Simulation summary

NiSe2 in I41/amd, Fe substituting for Ni, 1 in 8
functional: HSE06 hybrid DFT
electronic density of states near the Fermi level (within about 0.4 eV): 0.220 states/eV per atom
spin polarisation of the electronic states near the Fermi level: -29.86 %
M_tot per cell: 1.182 μB
largest local magnetic moment (spin contribution): 1.489 μB

TaNb2W3 in P4/mmm, (110) surface, 9.1 Å film
functional: HISS+SOC
remark: doubtful: it includes the strain energy of another functional's geometry
surface energy γ: 3.24 J m-2

Ga4NPAs2 in I-42m
functional: mBEEF
calculated Eg: 0.48 eV

TiGeO4 in P2/c
functional: PBEsol+U
calculated widest band gap in the vicinity of the Fermi level: 2.481 eV
calculated energy of the lowest unoccupied state relative to the highest occupied state: 2.481 eV

kesterite-type Cu2ZnGeTe4, P incorporated on the Cu sublattice (P_Cu) (site 2 of 2), substitution level 1/8
functional: r2SCAN meta-GGA
a: 6.124 Å
cell length c: 11.93 Å
change in cell volume per atom: 2.801 %

Rb2NaIrCl6 in P-3m1, (11-20) slab, d_slab = 14.0 Å
functional: r2SCAN meta-GGA
VBM depth below vacuum: 5.65 eV

EuC2 in I4/mmm
functional: DFT (PBEsol)
a: 3.808 Å
cell length c: 6.411 Å

Ti2RuRh in Fm-3m, neutral vacant Ti site (Va_Ti), 32-atom cell, μi = μi(pure element)
functional: DFT-LDA
remark: doubtful: it includes the strain energy of another functional's geometry
E_f: 2.50 eV